DFT results

crystal, symmetry, case, theory, remark, result
ZnO, P63mc, "wurtzite structure, in compression along [0001], other stresses relaxed", HSE06 on r2SCAN geometries, not checked against measurements, ideal compressive strength (estimated at r2SCAN's peak strain) 8.27 GPa
PtAl2, Fm-3m, "fluorite-type structure, in compression along [110], other stresses relaxed", RPBE, not checked against measurements; in r2SCAN an instability sets in before the peak, ideal compressive strength (first peak of the true stress) 3.44 GPa; engineering compressive strain at the peak stress 6.7 %
Rh, Fm-3m, under [110] uniaxial compressive stress, r²SCAN, not checked against measurements; in r2SCAN an instability sets in before the peak, ideal compressive strength (first peak of the true stress) 123.1 GPa; engineering compressive strain at the peak stress 17.3 %; ratio of the ideal strength to the Young's modulus 0.285